DFT results

bromellite (BeO), Si dopant on a Be site (Si_{Be}), charge +2 by HSE06 → distance from Si to O (the 3 nearest O) 1.63 Å, stretching force constant between Si and O (the 3 nearest O) 24.6 eV/Å², distance from Si to O (the 4th nearest O) 1.64 Å, stretching force constant between Si and O (the 4th nearest O) 22.8 eV/Å²